Formula	System	Functional	Remark	Result
bare amorphous InGaZnO4	surface Zn atom (bonded to 3 O, and to N of the adsorbate; 1.6 Å below the adsorbate-free surface's top heavy atom) beside intact adsorbed pyridine, coverage 0.86 per nm²	PBEsol ΔSCF on r2SCAN+rVV10 geometries	its lab check passed, but had no case like this; one small patch, and a learned potential made the glass; its calibration, in a metal, may not carry over	Zn 2p3/2 XPS binding energy referred to the vacuum level of the surface before adsorption and calibrated to a single measured peak 1027.22 eV
hydroxylated wurtzite ZnO(0001), with 5.6 bridging OH per nm²	surface Zn atom (bonded to 3 O, and to N of the adsorbate; 1.1 Å below the adsorbate-free surface's top heavy atom) beside the adsorbed product of the step O-H* + Zr(NMe2)4 → O-Zr(NMe2)3* + HNMe2, coverage 0.92 per nm²	r2SCAN ΔSCF on r2SCAN+rVV10 geometries	its lab check passed, but had no case like this; the slab has an unscreened polarization field; the slab's own field lowers the top's lines by roughly 0.2 eV against the substrate's; its calibration, in a metal, may not carry over; the product may have lower forms	Zn 2p3/2 XPS binding energy referred to the vacuum level of the surface before adsorption and calibrated to a single measured peak 1024.23 eV
bare GaAs(110)	Zn atom (in C2H5Zn; bonded to C, and to As of the surface) of reacted ZnEt2 (split into C2H5Zn (on As) and C2H5 (on Ga)), coverage 0.74 per nm²	r2SCAN ΔSCF on r2SCAN+rVV10 geometries	its lab check passed, but had no case like this; its calibration, in a metal, may not carry over; other products may be lower	Zn 2p3/2 XPS binding energy referred to the vacuum level of the surface before adsorption and calibrated to a single measured peak 1027.39 eV
bare zinc-blende ZnS(110)	surface Zn atom (bonded to 4 S; 2.0 Å below the surface's top heavy atom; one of 6 alike)	HSE06 ΔSCF on r2SCAN+rVV10 geometries	its lab check passed, but had no case like this; its calibration, in a metal, may not carry over	Zn 2p3/2 core ionization energy (vacuum-level reference, calibrated using one measured peak) 1027.33 eV